Simulation summary

formula & method & remark & E$_{sub}$ (Ru replacing Mo, solid Ru and Mo as references) [eV] & solute segregation energy (zero at the corresponding site 5.0 Å deep, negative where this site is more stable) [eV] \\
\hline
Ru in place of one Mo atom 3.1 Å below the Si-terminated tetragonal MoSi2(112) surface & rev-vdW-DF2 & this method missed its lab check on pure metals & -0.07 & -0.14 \\